crystal	symmetry	case	functional	quadrupole coupling eQVzz/h of ⁷³Ge [MHz]	net spin on the atom (in its Voronoi cell) [electrons]
rutile GeO2	P4_2/mnm	Ag_Ge defect, charge -1, spin 1, about D2h symmetry, nucleus: Ge with 6 O at 1.82 to 1.92 Å, 3.46 Å from the atom with the most spin, mean of 4 alike	PBEsol on HSE06 geometries	27.9	0.004